Calculated properties

* Ba3Sr3ZrO8 (C2/m): DFT (LDA) (remark: doubtful: it includes the strain energy of another functional's geometry) ΔH_mix relative to Sr6ZrO8 (Fm-3m) and Ba6ZrO8 (Fm-3m) 32.66 meV per atom